Computed values

| crystal | symmetry | case | method | remark | defect formation energy [eV] |
|---|---|---|---|---|---|
| C5 Hf2 Ti6 | Cm | neutral hafnium vacancy (3-fold site), 26-site supercell, all Δμ = 0 relative to the elemental phases | DFT-LDA | doubtful: it includes the strain energy of another functional's geometry | 5.0 |
| B6 Mo1 Zr2 | P6/mmm | neutral boron self-interstitial, 27-site supercell, all Δμ = 0 relative to the elemental phases | GGA-PBEsol | - | 4.0 |
| C5 Ti3 W1 Zr1 | R3m | neutral tungsten on the zirconium site, 40-site supercell, all Δμ = 0 relative to the elemental phases | r²SCAN | - | 1.5 |
| Nb1 Ru6 Ta2 Ti3 | I4mm | neutral ruthenium on the titanium site (site 3 of 3), 24-site supercell, all Δμ = 0 relative to the elemental phases | MACE-MPA-0 (machine-learned potential) | doubtful | 1.9 |